Q: What does HSE06 give for Zr3TiC2Sn2 (P3m1) (+3.6% axial strain in the [11-20] direction)?
A: The DOS within ~0.2 eV of EF is 0.323 states/eV per atom, the strain energy per atom is 15.64 meV atom⁻¹ and the uniaxial stress σ (positive in tension) is 7.964 GPa.

Task: estimate the vdW-DF-C09 result for AgSnSb (P3m1) (biaxially strained by +1% in the (0001) plane) (remark: doubtful: it relaxed to a cell whose proportions differ from the given one's by over 8%).
Answer: DOS within ~0.2 eV of EF 0.505 states/eV per atom, ⟨vF⟩ 8.974 10⁵ m/s, strain energy per atom 0.449 meV atom⁻¹ and direction-averaged in-plane stress σip (positive for tension) 0.218 GPa

Q: What does LAK give for Ca2FeIr4Ge3 (P-4m2)?
A: The DOS within ~0.2 eV of EF is 0.425 states/eV per atom, the spin polarization around the Fermi energy is -17.52 % and the largest single-site spin moment (m_max) is 3.316 μ_B.

Task: estimate the PBEsol result for MgCuZn2O4 (I-42m) (at a pressure of 4 GPa).
Answer: DOS within ~0.2 eV of EF 0.622 states/eV per atom, spin polarization around the Fermi energy -94.74 % and largest single-site spin moment (m_max) 0.559 μ_B

Q: What does r2SCAN give for MgTcF6 (R-3) (remark: doubtful: the average over energy may be far from the value at the Fermi level itself, and can even change the other way)?
A: The DOS within ~0.2 eV of EF is 1.987 states/eV per atom.

Task: estimate the LDA result for HfZr3Ni2Ge2Si2 (Cm) (remark: doubtful: the average over energy may be far from the value at the Fermi level itself, and can even change the other way).
Answer: DOS within ~0.2 eV of EF 0.582 states/eV per atom

Task: estimate the r2SCAN+rVV10 result for TiNi6Pb (P4/mmm) (cell parameters taken from TiNi6Ge).
Answer: DOS within ~0.2 eV of EF 0.366 states/eV per atom

Q: What does LDA give for Ba4Ga3Ge (Pmm2)?
A: The DOS within ~0.2 eV of EF is 1.057 states/eV per atom.

Q: What does r2SCAN give for La4SbP2Te (P2/m) (cell parameters taken from La4SbP2Se)?
A: The DOS within ~0.2 eV of EF is 0.306 states/eV per atom, the Voigt–Reuss–Hill shear modulus is 41.79 GPa, the Young's modulus E in the Hill approximation is 106.5 GPa, the isotropic Poisson ratio (VRH) is 0.274, the longitudinal sound velocity vl (polycrystalline) is 4.718 km s⁻¹ and the transverse wave speed cT in a polycrystalline solid is 2.632 km s⁻¹.

Q: What does HSE06 give for Hf3Sb4 (I4/mmm)?
A: The DOS within ~0.2 eV of EF is 0.387 states/eV per atom.

Q: What does PBEsol give for TiPd3 (Pmmn) (+3% biaxial strain in the (001) plane) (remark: doubtful: the average over energy may be far from the value at the Fermi level itself, and can even change the other way)?
A: The DOS within ~0.2 eV of EF is 0.521 states/eV per atom.

Task: estimate the PBEsol result for AgCu5P (P4/mmm) (+2.4% biaxial strain in the (100) plane).
Answer: DOS within ~0.2 eV of EF 0.359 states/eV per atom, strain energy per atom 7.041 meV atom⁻¹ and direction-averaged in-plane stress σip (positive for tension) 3.436 GPa

Task: estimate the AM05 result for Ba3Mg3In2Ga (P-62m) (remark: doubtful).
Answer: DOS within ~0.2 eV of EF 0.897 states/eV per atom

Q: What does r2SCAN give for ZrCr3Al2C2 (P3m1)?
A: The DOS within ~0.2 eV of EF is 0.584 states/eV per atom, the Voigt–Reuss–Hill shear modulus is 123.9 GPa, the Young's modulus E in the Hill approximation is 300.3 GPa, the elastic modulus C11 is 328.5 GPa, the elastic modulus C12 is 78.61 GPa and the elastic modulus C13 is 109.3 GPa.

Task: estimate the mBEEF result for Mg2Zr2Mn (I4/mmm).
Answer: DOS within ~0.2 eV of EF 0.705 states/eV per atom

Task: estimate the r2SCAN result for BaZnPb2 (I4/mmm) (uniaxial [110] strain of +1.5%, laterally clamped).
Answer: DOS within ~0.2 eV of EF 0.478 states/eV per atom, strain energy per atom 0.876 meV atom⁻¹ and uniaxial stress σ (positive in tension) 0.857 GPa